r²SCAN run on IrF4 [Fdd2], +1% biaxial strain in the (100) plane finished: first-shell Ir bond distance (max.) = 2.023 Å, lattice strain perpendicular to the (100) planes = -1.019 %
r²SCAN run on TiTaIrNi5 [Pmm2], -1.5% biaxial strain in the (010) plane finished: first-shell Ir bond distance (max.) = 2.646 Å, lattice strain perpendicular to the (010) planes = 1.429 %